Relaxed structures from a DFT study of Sc at the Σ5 (210)[001] symmetric tilt grain boundary in bcc Mo

They can include metastable forms and reference structures, such as a clean host or a free molecule. Learned potentials proposed many of the starting structures, and made any amorphous part.

A periodic cell (Mo145Sc), relaxed in r2SCAN with the first 21 atoms held:
146
Lattice="12.6031 0 0 0 7.0453 0 0 0 26.1918" pbc="T T T"
Mo 9.452 1.679 0
Mo 4.401 1.765 0.131
Mo 6.965 1.769 0.29
Mo 2.405 4.184 1.033
Mo 5.536 4.225 1.046
Mo 8.645 4.182 1.039
Mo 11.814 4.15 1.012
Mo 0.781 6.439 1.406
Mo 10.29 6.401 1.434
Mo 7.126 6.347 1.508
Mo 3.927 6.376 1.476
Mo 11.779 6.347 24.684
Mo 2.375 6.376 24.716
Mo 5.52 6.439 24.786
Mo 8.614 6.401 24.758
Mo 0.765 4.225 25.146
Mo 3.897 4.184 25.158
Mo 7.091 4.15 25.18
Mo 10.26 4.182 25.152
Mo 11.94 1.769 25.902
Mo 1.901 1.765 26.061
Mo 11.822 1.418 2.271
Mo 2.43 1.406 2.363
Mo 5.534 1.387 2.482
Mo 8.665 1.393 2.451
Mo 0.815 3.526 3.027
Mo 10.244 3.525 3.041
Mo 3.979 3.534 3.067
Mo 7.098 3.529 3.09
Mo 2.383 5.664 3.692
Mo 5.535 5.654 3.739
Mo 8.685 5.653 3.721
Mo 11.838 5.667 3.658
Mo 0.804 0.693 4.397
Mo 3.953 0.697 4.45
Mo 10.267 0.691 4.426
Mo 7.109 0.694 4.465
Mo 2.381 2.831 5.127
Mo 11.832 2.829 5.102
Mo 5.534 2.834 5.195
Mo 8.682 2.829 5.172
Mo 0.807 4.938 5.805
Mo 3.961 4.939 5.84
Mo 10.257 4.931 5.82
Mo 7.11 4.943 5.863
Mo 2.383 0 6.524
Mo 11.832 7.044 6.501
Mo 5.534 7.042 6.575
Mo 8.686 7.04 6.557
Mo 0.806 2.105 7.22
Mo 3.96 2.11 7.273
Mo 7.108 2.114 7.277
Mo 10.256 2.103 7.253
Mo 2.385 4.213 7.912
Mo 11.835 4.211 7.891
Mo 5.538 4.219 7.973
Mo 8.682 4.217 7.95
Mo 10.26 6.348 8.637
Mo 0.806 6.357 8.618
Mo 3.962 6.355 8.658
Mo 7.108 6.362 8.709
Mo 11.842 1.384 9.345
Mo 2.369 1.385 9.362
Mo 5.513 1.391 9.408
Mo 8.701 1.391 9.386
Mo 0.796 3.519 9.994
Mo 3.931 3.524 10.041
Mo 10.284 3.516 10.019
Mo 7.113 3.51 10.075
Mo 2.353 5.65 10.628
Mo 11.848 5.656 10.611
Mo 8.793 5.6 10.718
Mo 5.434 5.584 10.781
Mo 0.82 0.71 11.588
Mo 3.98 0.658 11.642
Mo 10.236 0.665 11.613
Sc 7.088 0.581 11.852
Mo 11.849 2.826 12.046
Mo 2.34 2.863 12.054
Mo 8.746 2.917 12.084
Mo 5.482 2.958 12.104
Mo 0.706 5.275 12.791
Mo 10.786 5.289 13.001
Mo 3.179 5.367 13.082
Mo 8.297 5.207 13.248
Mo 5.658 5.25 13.367
Mo 0.786 2.9 14.114
Mo 10.212 2.862 14.15
Mo 7.069 2.814 14.157
Mo 3.95 2.871 14.15
Mo 2.303 0.639 14.526
Mo 11.84 0.612 14.507
Mo 8.709 0.7 14.646
Mo 5.441 0.719 14.656
Mo 0.775 5.626 15.367
Mo 10.182 5.647 15.487
Mo 3.934 5.66 15.548
Mo 7.068 5.701 15.56
Mo 2.356 3.527 16.144
Mo 11.789 3.525 16.136
Mo 5.508 3.542 16.194
Mo 8.623 3.536 16.182
Mo 0.764 1.382 16.765
Mo 3.92 1.401 16.827
Mo 10.214 1.391 16.805
Mo 7.068 1.41 16.861
Mo 2.335 6.362 17.523
Mo 11.799 6.357 17.507
Mo 5.496 6.358 17.57
Mo 8.645 6.356 17.559
Mo 0.769 4.222 18.213
Mo 10.22 4.221 18.243
Mo 3.92 4.223 18.272
Mo 7.069 4.224 18.298
Mo 2.342 2.119 18.927
Mo 11.795 2.116 18.918
Mo 5.492 2.115 18.965
Mo 8.643 2.113 18.954
Mo 0.768 0.006 19.61
Mo 10.218 0.005 19.636
Mo 3.916 0.009 19.661
Mo 7.067 0.007 19.691
Mo 2.344 4.948 20.35
Mo 11.797 4.947 20.334
Mo 5.495 4.942 20.387
Mo 8.646 4.942 20.375
Mo 0.767 2.839 20.997
Mo 10.219 2.837 21.026
Mo 3.915 2.837 21.057
Mo 7.066 2.837 21.088
Mo 2.348 0.7 21.747
Mo 11.796 0.698 21.73
Mo 5.494 0.699 21.792
Mo 8.634 0.696 21.774
Mo 0.77 5.657 22.449
Mo 3.92 5.667 22.495
Mo 7.067 5.671 22.534
Mo 10.219 5.66 22.472
Mo 2.326 3.537 23.124
Mo 11.81 3.531 23.104
Mo 5.488 3.528 23.167
Mo 8.662 3.53 23.152
Mo 0.765 1.388 23.709
Mo 10.24 1.397 23.742
Mo 3.868 1.409 23.823
Mo 7.079 1.423 23.919

A periodic cell (Mo145Sc), relaxed in r2SCAN with the first 21 atoms held:
146
Lattice="12.6031 0 0 0 7.0453 0 0 0 26.1918" pbc="T T T"
Mo 9.452 1.679 0
Mo 4.401 1.765 0.131
Mo 6.965 1.769 0.29
Mo 2.405 4.184 1.033
Mo 5.536 4.225 1.046
Mo 8.645 4.182 1.039
Mo 11.814 4.15 1.012
Mo 0.781 6.439 1.406
Mo 10.29 6.401 1.434
Mo 7.126 6.347 1.508
Mo 3.927 6.376 1.476
Mo 11.779 6.347 24.684
Mo 2.375 6.376 24.716
Mo 5.52 6.439 24.786
Mo 8.614 6.401 24.758
Mo 0.765 4.225 25.146
Mo 3.897 4.184 25.158
Mo 7.091 4.15 25.18
Mo 10.26 4.182 25.152
Mo 11.94 1.769 25.902
Mo 1.901 1.765 26.061
Mo 11.82 1.415 2.275
Mo 2.43 1.404 2.368
Mo 8.665 1.388 2.448
Mo 5.533 1.382 2.478
Mo 0.815 3.521 3.026
Mo 10.242 3.521 3.038
Mo 3.978 3.529 3.066
Mo 7.096 3.523 3.088
Mo 8.684 5.65 3.721
Mo 2.381 5.657 3.694
Mo 5.531 5.652 3.74
Mo 11.837 5.659 3.659
Mo 0.803 0.685 4.401
Mo 10.267 0.685 4.424
Mo 3.95 0.69 4.451
Mo 7.106 0.689 4.461
Mo 2.379 2.821 5.136
Mo 11.833 2.819 5.107
Mo 5.53 2.83 5.189
Mo 8.681 2.824 5.163
Mo 0.806 4.924 5.811
Mo 3.955 4.93 5.841
Mo 10.257 4.923 5.818
Mo 7.106 4.938 5.858
Mo 2.379 7.029 6.526
Mo 11.833 7.03 6.502
Mo 5.529 7.039 6.581
Mo 8.683 7.037 6.557
Mo 0.802 2.087 7.225
Mo 3.948 2.099 7.274
Mo 7.104 2.106 7.273
Mo 10.259 2.095 7.252
Mo 2.376 4.197 7.915
Mo 8.683 4.209 7.945
Mo 11.836 4.196 7.886
Mo 5.529 4.21 7.977
Mo 0.802 6.338 8.639
Mo 10.242 6.343 8.633
Mo 3.969 6.345 8.659
Mo 7.103 6.353 8.682
Mo 11.806 1.379 9.336
Mo 2.398 1.374 9.357
Mo 5.54 1.371 9.43
Mo 8.663 1.38 9.391
Mo 0.79 3.451 10.016
Mo 3.94 3.513 10.045
Mo 7.109 3.523 10.049
Mo 10.268 3.514 10.019
Mo 2.396 5.587 10.619
Mo 11.797 5.603 10.579
Mo 8.713 5.643 10.715
Mo 5.532 5.624 10.82
Mo 3.982 0.661 11.649
Mo 10.211 0.697 11.61
Mo 7.076 0.626 11.688
Sc 0.803 0.589 11.833
Mo 2.401 2.875 12.076
Mo 5.525 2.917 12.081
Mo 8.685 2.905 12.063
Mo 11.772 2.851 12.069
Mo 0.664 5.038 12.756
Mo 10.712 5.365 12.962
Mo 3.15 5.39 13.085
Mo 8.218 5.33 13.231
Mo 5.635 5.309 13.383
Mo 0.801 2.842 14.125
Mo 3.976 2.891 14.147
Mo 7.071 2.859 14.144
Mo 10.187 2.905 14.137
Mo 2.383 0.698 14.632
Mo 5.511 0.722 14.603
Mo 8.665 0.697 14.566
Mo 11.78 0.663 14.593
Mo 0.789 5.675 15.332
Mo 10.175 5.664 15.476
Mo 3.944 5.676 15.552
Mo 7.074 5.68 15.586
Mo 2.364 3.557 16.147
Mo 11.795 3.554 16.129
Mo 5.509 3.542 16.194
Mo 8.63 3.535 16.174
Mo 0.77 1.402 16.789
Mo 3.92 1.414 16.834
Mo 7.072 1.414 16.846
Mo 10.227 1.407 16.804
Mo 2.337 6.372 17.533
Mo 11.804 6.369 17.511
Mo 5.498 6.37 17.571
Mo 8.655 6.368 17.552
Mo 0.772 4.241 18.202
Mo 10.226 4.233 18.241
Mo 3.923 4.234 18.275
Mo 7.075 4.228 18.302
Mo 2.347 2.13 18.929
Mo 8.647 2.12 18.949
Mo 11.797 2.128 18.915
Mo 5.497 2.121 18.967
Mo 0.772 0.014 19.614
Mo 10.222 0.014 19.634
Mo 3.92 0.016 19.665
Mo 7.073 0.015 19.689
Mo 11.799 4.955 20.334
Mo 5.499 4.948 20.387
Mo 8.649 4.948 20.372
Mo 2.347 4.956 20.352
Mo 0.768 2.849 20.999
Mo 10.22 2.844 21.023
Mo 3.919 2.844 21.058
Mo 7.07 2.841 21.085
Mo 2.35 0.707 21.748
Mo 11.797 0.705 21.728
Mo 5.498 0.703 21.794
Mo 8.637 0.701 21.773
Mo 0.772 5.663 22.453
Mo 3.922 5.67 22.497
Mo 7.07 5.673 22.532
Mo 10.222 5.664 22.471
Mo 2.327 3.541 23.124
Mo 11.812 3.535 23.104
Mo 5.49 3.531 23.167
Mo 8.664 3.534 23.15
Mo 0.766 1.391 23.711
Mo 10.242 1.401 23.741
Mo 3.868 1.411 23.823
Mo 7.082 1.424 23.915

A periodic cell (Mo145Sc), relaxed in r2SCAN with the first 21 atoms held:
146
Lattice="12.6031 0 0 0 7.0453 0 0 0 26.1918" pbc="T T T"
Mo 9.452 1.679 0
Mo 4.401 1.765 0.131
Mo 6.965 1.769 0.29
Mo 2.405 4.184 1.033
Mo 5.536 4.225 1.046
Mo 8.645 4.182 1.039
Mo 11.814 4.15 1.012
Mo 0.781 6.439 1.406
Mo 10.29 6.401 1.434
Mo 7.126 6.347 1.508
Mo 3.927 6.376 1.476
Mo 11.779 6.347 24.684
Mo 2.375 6.376 24.716
Mo 5.52 6.439 24.786
Mo 8.614 6.401 24.758
Mo 0.765 4.225 25.146
Mo 3.897 4.184 25.158
Mo 7.091 4.15 25.18
Mo 10.26 4.182 25.152
Mo 11.94 1.769 25.902
Mo 1.901 1.765 26.061
Mo 11.819 1.417 2.27
Mo 2.426 1.409 2.371
Mo 8.662 1.391 2.445
Mo 5.527 1.387 2.482
Mo 0.812 3.527 3.028
Mo 10.241 3.525 3.038
Mo 3.972 3.537 3.072
Mo 7.091 3.526 3.085
Mo 2.376 5.664 3.7
Mo 5.523 5.655 3.74
Mo 8.679 5.653 3.713
Mo 11.834 5.665 3.658
Mo 0.8 0.696 4.408
Mo 3.942 0.697 4.45
Mo 10.263 0.688 4.415
Mo 7.098 0.695 4.464
Mo 2.373 2.83 5.146
Mo 11.828 2.827 5.101
Mo 5.517 2.834 5.195
Mo 8.673 2.83 5.154
Mo 0.8 4.931 5.811
Mo 10.25 4.936 5.813
Mo 3.942 4.943 5.853
Mo 7.091 4.939 5.852
Mo 2.367 7.041 6.54
Mo 8.669 7.043 6.538
Mo 11.829 7.042 6.502
Mo 5.51 7.042 6.575
Mo 0.797 2.104 7.245
Mo 10.246 2.102 7.226
Mo 3.938 2.115 7.269
Mo 7.087 2.108 7.28
Mo 2.37 4.216 7.938
Mo 8.667 4.213 7.923
Mo 11.823 4.208 7.891
Mo 5.51 4.219 7.973
Mo 0.79 6.348 8.631
Mo 10.241 6.356 8.624
Mo 3.938 6.361 8.704
Mo 7.084 6.355 8.664
Mo 11.808 1.382 9.346
Mo 2.344 1.387 9.377
Mo 5.53 1.394 9.408
Mo 8.675 1.385 9.37
Mo 0.757 3.515 10.014
Mo 7.109 3.524 10.046
Mo 10.244 3.518 9.999
Mo 3.927 3.509 10.069
Mo 8.69 5.65 10.636
Mo 11.799 5.652 10.606
Mo 2.251 5.598 10.714
Mo 5.611 5.585 10.779
Mo 0.803 0.67 11.608
Mo 7.057 0.657 11.646
Mo 10.222 0.707 11.596
Sc 3.951 0.581 11.847
Mo 11.79 2.829 12.048
Mo 2.289 2.917 12.078
Mo 8.695 2.856 12.059
Mo 5.552 2.961 12.106
Mo 10.33 5.271 12.796
Mo 0.247 5.306 12.995
Mo 7.852 5.356 13.086
Mo 2.732 5.209 13.245
Mo 5.37 5.255 13.366
Mo 0.811 2.869 14.143
Mo 10.235 2.898 14.118
Mo 3.955 2.817 14.153
Mo 7.074 2.869 14.154
Mo 8.716 0.637 14.532
Mo 11.781 0.613 14.505
Mo 2.309 0.704 14.638
Mo 5.579 0.72 14.658
Mo 10.238 5.624 15.372
Mo 0.833 5.652 15.483
Mo 3.95 5.703 15.557
Mo 7.084 5.658 15.55
Mo 11.824 3.526 16.134
Mo 2.388 3.539 16.173
Mo 5.504 3.543 16.195
Mo 8.656 3.523 16.154
Mo 0.792 1.395 16.796
Mo 7.091 1.398 16.833
Mo 10.242 1.38 16.771
Mo 3.943 1.412 16.854
Mo 2.365 6.359 17.549
Mo 8.675 6.358 17.533
Mo 11.812 6.359 17.508
Mo 5.518 6.359 17.57
Mo 0.788 4.222 18.235
Mo 10.239 4.222 18.22
Mo 3.944 4.227 18.288
Mo 7.093 4.221 18.281
Mo 2.361 2.116 18.942
Mo 8.662 2.116 18.939
Mo 11.807 2.117 18.916
Mo 5.516 2.115 18.966
Mo 0.78 0.007 19.625
Mo 10.231 0.004 19.62
Mo 3.941 0.008 19.674
Mo 7.091 0.008 19.678
Mo 11.806 4.947 20.334
Mo 2.359 4.947 20.361
Mo 5.516 4.942 20.387
Mo 8.661 4.942 20.363
Mo 0.776 2.839 21.009
Mo 10.229 2.838 21.013
Mo 3.933 2.838 21.066
Mo 7.084 2.836 21.079
Mo 11.802 0.698 21.729
Mo 2.361 0.699 21.755
Mo 5.51 0.699 21.793
Mo 8.648 0.697 21.765
Mo 0.778 5.658 22.456
Mo 3.934 5.666 22.503
Mo 7.081 5.673 22.526
Mo 10.228 5.659 22.465
Mo 2.332 3.535 23.13
Mo 8.669 3.532 23.145
Mo 11.816 3.53 23.104
Mo 5.497 3.528 23.166
Mo 0.771 1.387 23.713
Mo 10.244 1.397 23.738
Mo 3.876 1.408 23.827
Mo 7.088 1.423 23.915

A periodic cell (Mo145Sc), relaxed in r2SCAN with the first 21 atoms held:
146
Lattice="12.6031 0 0 0 7.0453 0 0 0 26.1918" pbc="T T T"
Mo 9.452 1.679 0
Mo 4.401 1.765 0.131
Mo 6.965 1.769 0.29
Mo 2.405 4.184 1.033
Mo 5.536 4.225 1.046
Mo 8.645 4.182 1.039
Mo 11.814 4.15 1.012
Mo 0.781 6.439 1.406
Mo 10.29 6.401 1.434
Mo 7.126 6.347 1.508
Mo 3.927 6.376 1.476
Mo 11.779 6.347 24.684
Mo 2.375 6.376 24.716
Mo 5.52 6.439 24.786
Mo 8.614 6.401 24.758
Mo 0.765 4.225 25.146
Mo 3.897 4.184 25.158
Mo 7.091 4.15 25.18
Mo 10.26 4.182 25.152
Mo 11.94 1.769 25.902
Mo 1.901 1.765 26.061
Mo 11.821 1.416 2.275
Mo 2.427 1.404 2.366
Mo 5.528 1.382 2.479
Mo 8.662 1.389 2.45
Mo 0.813 3.523 3.027
Mo 10.241 3.52 3.039
Mo 3.974 3.533 3.071
Mo 7.092 3.522 3.085
Mo 8.68 5.646 3.716
Mo 2.378 5.662 3.699
Mo 5.527 5.652 3.741
Mo 11.833 5.659 3.659
Mo 0.799 0.69 4.406
Mo 3.945 0.692 4.446
Mo 10.264 0.68 4.42
Mo 7.101 0.691 4.466
Mo 2.375 2.826 5.136
Mo 11.828 2.818 5.107
Mo 5.521 2.831 5.189
Mo 8.676 2.821 5.164
Mo 0.801 4.924 5.809
Mo 3.947 4.939 5.848
Mo 10.253 4.923 5.82
Mo 7.098 4.932 5.853
Mo 2.372 7.039 6.539
Mo 8.675 7.028 6.544
Mo 11.829 7.03 6.501
Mo 5.518 7.039 6.582
Mo 0.794 2.095 7.242
Mo 10.25 2.086 7.234
Mo 3.943 2.107 7.265
Mo 7.098 2.101 7.284
Mo 2.37 4.21 7.93
Mo 8.677 4.197 7.929
Mo 11.823 4.194 7.884
Mo 5.522 4.21 7.978
Mo 0.806 6.342 8.625
Mo 10.245 6.337 8.646
Mo 7.079 6.348 8.668
Mo 3.946 6.353 8.676
Mo 11.842 1.376 9.337
Mo 2.382 1.379 9.38
Mo 5.504 1.371 9.433
Mo 8.646 1.375 9.367
Mo 10.251 3.45 10.023
Mo 0.773 3.513 10.01
Mo 3.93 3.522 10.042
Mo 7.1 3.518 10.053
Mo 8.65 5.585 10.634
Mo 11.853 5.6 10.575
Mo 2.333 5.644 10.701
Mo 5.507 5.623 10.823
Mo 0.825 0.704 11.601
Mo 3.964 0.628 11.681
Mo 7.055 0.656 11.658
Sc 10.234 0.579 11.847
Mo 11.87 2.848 12.067
Mo 2.349 2.909 12.056
Mo 5.506 2.919 12.082
Mo 8.636 2.871 12.082
Mo 10.411 5.024 12.773
Mo 0.363 5.378 12.94
Mo 7.92 5.369 13.103
Mo 2.849 5.341 13.214
Mo 5.425 5.309 13.389
Mo 10.204 2.833 14.132
Mo 0.832 2.914 14.128
Mo 3.954 2.865 14.141
Mo 7.045 2.884 14.151
Mo 2.349 0.702 14.555
Mo 5.503 0.722 14.607
Mo 8.63 0.7 14.644
Mo 11.842 0.663 14.589
Mo 10.214 5.677 15.342
Mo 0.84 5.667 15.465
Mo 3.944 5.683 15.58
Mo 7.072 5.678 15.559
Mo 11.812 3.559 16.125
Mo 2.378 3.54 16.164
Mo 5.501 3.543 16.195
Mo 8.642 3.553 16.158
Mo 0.775 1.412 16.792
Mo 3.934 1.417 16.84
Mo 7.087 1.414 16.844
Mo 10.233 1.401 16.8
Mo 2.351 6.374 17.54
Mo 8.67 6.369 17.544
Mo 11.804 6.372 17.51
Mo 5.513 6.371 17.573
Mo 0.78 4.235 18.23
Mo 10.234 4.242 18.21
Mo 3.936 4.232 18.29
Mo 7.088 4.233 18.287
Mo 2.354 2.124 18.937
Mo 8.655 2.127 18.942
Mo 11.803 2.131 18.913
Mo 5.508 2.122 18.969
Mo 0.775 0.018 19.621
Mo 10.225 0.014 19.625
Mo 3.932 0.017 19.672
Mo 7.085 0.017 19.683
Mo 11.802 4.958 20.333
Mo 5.509 4.949 20.388
Mo 2.353 4.955 20.358
Mo 8.656 4.951 20.366
Mo 0.773 2.847 21.005
Mo 10.225 2.849 21.016
Mo 3.927 2.845 21.062
Mo 7.077 2.844 21.082
Mo 11.799 0.707 21.728
Mo 2.357 0.706 21.754
Mo 5.505 0.703 21.794
Mo 8.644 0.704 21.767
Mo 0.774 5.663 22.453
Mo 3.929 5.67 22.502
Mo 7.077 5.678 22.529
Mo 10.225 5.667 22.469
Mo 2.33 3.54 23.128
Mo 8.667 3.537 23.146
Mo 11.814 3.536 23.103
Mo 5.495 3.532 23.166
Mo 0.768 1.392 23.712
Mo 10.242 1.402 23.739
Mo 3.873 1.412 23.824
Mo 7.087 1.427 23.917

A periodic cell (Mo145Sc), relaxed in r2SCAN with the first 21 atoms held:
146
Lattice="12.6031 0 0 0 7.0453 0 0 0 26.1918" pbc="T T T"
Mo 9.452 1.679 0
Mo 4.401 1.765 0.131
Mo 6.965 1.769 0.29
Mo 2.405 4.184 1.033
Mo 5.536 4.225 1.046
Mo 8.645 4.182 1.039
Mo 11.814 4.15 1.012
Mo 0.781 6.439 1.406
Mo 10.29 6.401 1.434
Mo 7.126 6.347 1.508
Mo 3.927 6.376 1.476
Mo 11.779 6.347 24.684
Mo 2.375 6.376 24.716
Mo 5.52 6.439 24.786
Mo 8.614 6.401 24.758
Mo 0.765 4.225 25.146
Mo 3.897 4.184 25.158
Mo 7.091 4.15 25.18
Mo 10.26 4.182 25.152
Mo 11.94 1.769 25.902
Mo 1.901 1.765 26.061
Mo 11.822 1.419 2.275
Mo 2.43 1.41 2.375
Mo 5.534 1.385 2.481
Mo 8.664 1.396 2.457
Mo 0.815 3.526 3.025
Mo 10.243 3.526 3.038
Mo 3.978 3.534 3.069
Mo 7.096 3.527 3.088
Mo 2.383 5.662 3.699
Mo 5.533 5.656 3.745
Mo 8.684 5.653 3.722
Mo 11.838 5.669 3.666
Mo 0.804 0.694 4.402
Mo 3.951 0.696 4.442
Mo 10.268 0.689 4.422
Mo 7.108 0.695 4.461
Mo 2.384 2.836 5.149
Mo 11.833 2.831 5.108
Mo 5.529 2.84 5.192
Mo 8.678 2.836 5.181
Mo 0.809 4.937 5.814
Mo 3.957 4.947 5.834
Mo 7.107 4.947 5.849
Mo 10.257 4.936 5.824
Mo 2.376 0.003 6.527
Mo 11.834 0.006 6.51
Mo 5.53 0.008 6.6
Mo 8.689 0.002 6.55
Mo 0.797 2.104 7.231
Mo 3.93 2.131 7.245
Mo 10.267 2.103 7.244
Mo 7.129 2.131 7.256
Mo 2.383 4.234 7.93
Mo 11.833 4.217 7.897
Mo 5.531 4.211 7.997
Mo 8.681 4.236 7.956
Mo 0.798 6.354 8.632
Mo 10.262 6.354 8.647
Mo 3.932 6.324 8.651
Mo 7.137 6.323 8.664
Mo 2.377 1.395 9.368
Mo 8.682 1.392 9.386
Mo 11.83 1.393 9.354
Sc 5.532 1.379 9.486
Mo 0.781 3.521 10.009
Mo 10.277 3.517 10.024
Mo 3.916 3.558 10.087
Mo 7.137 3.56 10.102
Mo 11.831 5.658 10.614
Mo 2.35 5.646 10.664
Mo 8.724 5.641 10.716
Mo 5.531 5.648 10.845
Mo 0.827 0.699 11.596
Mo 10.23 0.678 11.622
Mo 3.967 0.585 11.789
Mo 7.099 0.561 11.794
Mo 11.83 2.815 12.058
Mo 2.329 2.86 12.063
Mo 5.512 2.94 12.095
Mo 8.718 2.853 12.07
Mo 0.592 5.28 12.832
Mo 10.623 5.27 12.935
Mo 3.075 5.334 13.14
Mo 8.131 5.278 13.213
Mo 5.579 5.285 13.412
Mo 7.061 2.822 14.149
Mo 0.798 2.894 14.116
Mo 3.961 2.85 14.144
Mo 10.203 2.864 14.134
Mo 11.814 0.603 14.508
Mo 2.314 0.653 14.544
Mo 5.487 0.704 14.615
Mo 8.678 0.661 14.567
Mo 0.796 5.631 15.392
Mo 10.173 5.634 15.451
Mo 3.936 5.654 15.571
Mo 7.068 5.656 15.588
Mo 2.364 3.517 16.148
Mo 11.793 3.522 16.129
Mo 5.503 3.518 16.197
Mo 8.626 3.508 16.168
Mo 0.765 1.382 16.769
Mo 3.917 1.392 16.832
Mo 7.072 1.389 16.845
Mo 10.221 1.38 16.796
Mo 8.654 6.349 17.547
Mo 2.334 6.355 17.53
Mo 11.798 6.352 17.501
Mo 5.496 6.35 17.574
Mo 0.769 4.217 18.214
Mo 10.223 4.214 18.233
Mo 3.921 4.213 18.28
Mo 7.073 4.208 18.299
Mo 2.343 2.111 18.928
Mo 8.645 2.104 18.946
Mo 11.795 2.111 18.91
Mo 5.496 2.104 18.967
Mo 0.767 0.001 19.611
Mo 10.219 7.044 19.631
Mo 3.918 0.001 19.666
Mo 7.072 7.044 19.687
Mo 11.797 4.941 20.33
Mo 2.344 4.942 20.352
Mo 5.497 4.934 20.387
Mo 8.649 4.935 20.369
Mo 0.767 2.835 21
Mo 10.219 2.833 21.021
Mo 3.917 2.831 21.06
Mo 7.069 2.829 21.087
Mo 2.349 0.696 21.748
Mo 11.796 0.695 21.725
Mo 5.497 0.693 21.793
Mo 8.637 0.692 21.77
Mo 0.77 5.655 22.451
Mo 3.921 5.662 22.498
Mo 7.07 5.668 22.532
Mo 10.221 5.657 22.47
Mo 2.326 3.534 23.126
Mo 11.811 3.528 23.102
Mo 5.49 3.524 23.167
Mo 8.663 3.528 23.15
Mo 0.766 1.385 23.712
Mo 10.239 1.395 23.741
Mo 3.869 1.406 23.823
Mo 7.08 1.421 23.919

A periodic cell (Mo145Sc), relaxed in r2SCAN with the first 21 atoms held:
146
Lattice="12.6031 0 0 0 7.0453 0 0 0 26.1918" pbc="T T T"
Mo 9.452 1.679 0
Mo 4.401 1.765 0.131
Mo 6.965 1.769 0.29
Mo 2.405 4.184 1.033
Mo 5.536 4.225 1.046
Mo 8.645 4.182 1.039
Mo 11.814 4.15 1.012
Mo 0.781 6.439 1.406
Mo 10.29 6.401 1.434
Mo 7.126 6.347 1.508
Mo 3.927 6.376 1.476
Mo 11.779 6.347 24.684
Mo 2.375 6.376 24.716
Mo 5.52 6.439 24.786
Mo 8.614 6.401 24.758
Mo 0.765 4.225 25.146
Mo 3.897 4.184 25.158
Mo 7.091 4.15 25.18
Mo 10.26 4.182 25.152
Mo 11.94 1.769 25.902
Mo 1.901 1.765 26.061
Mo 11.813 1.423 2.288
Mo 2.424 1.407 2.364
Mo 5.53 1.392 2.487
Mo 8.66 1.392 2.452
Mo 0.806 3.526 3.023
Mo 10.238 3.529 3.046
Mo 3.972 3.534 3.063
Mo 7.094 3.528 3.089
Mo 2.372 5.666 3.696
Mo 5.527 5.655 3.738
Mo 8.68 5.658 3.73
Mo 11.827 5.666 3.668
Mo 0.792 0.695 4.401
Mo 3.941 0.694 4.44
Mo 10.258 0.694 4.421
Mo 7.102 0.695 4.462
Mo 2.368 2.833 5.128
Mo 11.817 2.836 5.127
Mo 5.527 2.841 5.199
Mo 8.675 2.837 5.175
Mo 0.789 4.939 5.812
Mo 3.947 4.944 5.84
Mo 7.101 4.947 5.849
Mo 10.247 4.943 5.817
Mo 2.363 0.007 6.527
Mo 11.82 0.007 6.508
Mo 5.517 0.005 6.562
Mo 8.675 0.006 6.59
Mo 0.795 2.105 7.231
Mo 10.266 2.13 7.233
Mo 3.931 2.106 7.255
Mo 7.071 2.132 7.256
Mo 2.362 4.218 7.906
Mo 11.813 4.236 7.917
Mo 5.52 4.237 7.969
Mo 8.67 4.21 7.986
Mo 10.263 6.323 8.639
Mo 0.79 6.355 8.632
Mo 7.061 6.323 8.666
Mo 3.935 6.357 8.657
Mo 2.357 1.394 9.362
Mo 5.51 1.391 9.396
Mo 11.812 1.398 9.357
Sc 8.659 1.38 9.479
Mo 0.796 3.524 10.008
Mo 3.907 3.518 10.032
Mo 7.054 3.561 10.101
Mo 10.272 3.557 10.08
Mo 2.354 5.657 10.618
Mo 5.462 5.637 10.735
Mo 11.831 5.651 10.652
Mo 8.664 5.647 10.831
Mo 0.758 0.703 11.592
Mo 3.959 0.677 11.634
Mo 7.082 0.555 11.788
Mo 10.214 0.592 11.784
Mo 2.346 2.822 12.06
Mo 5.465 2.859 12.073
Mo 8.675 2.94 12.092
Mo 11.85 2.853 12.064
Mo 0.935 5.278 12.816
Mo 3.497 5.287 12.966
Mo 11.051 5.324 13.119
Mo 5.987 5.283 13.242
Mo 8.553 5.285 13.399
Mo 7.105 2.82 14.146
Mo 10.207 2.85 14.144
Mo 0.774 2.895 14.116
Mo 3.971 2.869 14.137
Mo 2.35 0.607 14.513
Mo 11.854 0.646 14.536
Mo 5.489 0.668 14.574
Mo 8.683 0.699 14.609
Mo 0.778 5.627 15.379
Mo 3.992 5.638 15.474
Mo 10.226 5.649 15.559
Mo 7.095 5.655 15.591
Mo 2.372 3.521 16.134
Mo 11.801 3.516 16.143
Mo 5.534 3.507 16.174
Mo 8.653 3.517 16.192
Mo 0.792 1.379 16.766
Mo 3.938 1.382 16.807
Mo 7.085 1.389 16.845
Mo 10.242 1.39 16.823
Mo 2.364 6.352 17.51
Mo 11.828 6.354 17.521
Mo 5.506 6.348 17.556
Mo 8.664 6.35 17.567
Mo 0.791 4.216 18.21
Mo 3.938 4.214 18.249
Mo 7.084 4.207 18.3
Mo 10.24 4.211 18.265
Mo 2.362 2.112 18.917
Mo 11.813 2.108 18.922
Mo 5.506 2.103 18.953
Mo 8.657 2.102 18.96
Mo 0.791 0.001 19.61
Mo 3.933 0 19.649
Mo 10.235 7.044 19.649
Mo 7.076 7.044 19.688
Mo 2.361 4.941 20.343
Mo 11.814 4.941 20.338
Mo 5.505 4.933 20.38
Mo 8.657 4.935 20.376
Mo 0.782 2.836 20.998
Mo 3.928 2.831 21.049
Mo 10.23 2.831 21.034
Mo 7.075 2.829 21.087
Mo 2.36 0.697 21.741
Mo 11.807 0.694 21.732
Mo 5.503 0.694 21.787
Mo 8.642 0.689 21.777
Mo 0.781 5.656 22.45
Mo 3.929 5.664 22.49
Mo 7.075 5.666 22.532
Mo 10.228 5.655 22.476
Mo 2.333 3.536 23.121
Mo 11.819 3.526 23.107
Mo 5.493 3.526 23.164
Mo 8.668 3.525 23.154
Mo 0.773 1.386 23.711
Mo 10.246 1.395 23.743
Mo 3.874 1.406 23.822
Mo 7.083 1.42 23.918
